## Zn5Pb in No. 155
SevenNet-0 (machine-learned potential) results
volume: 20.1 Å³ per atom